Computed values

Ca2 Cd1 O3 (P$\bar{3}$m1, no. 164), lattice fixed to that of Sr$_{2}$CdO$_{3}$ by LDA (VWN) => theoretical E$_{g}$ (direct) 1.841 eV